| Compound | Symmetry | Method | Result |
|---|---|---|---|
| RhGeF6 | P-1 | r2SCAN | bulk modulus K 39 GPa |
| C4H2Ag2O4 | P21/c | r²SCAN+rVV10 | bulk modulus K 38 GPa |
| Ga2(HPO3)3·4H2O | P21 | r2SCAN | elastic tensor component C46 3.9 GPa |
| CsU(AsO4)2 | P-3m1 | r²SCAN+U | theoretical energy band gap 2.47 eV |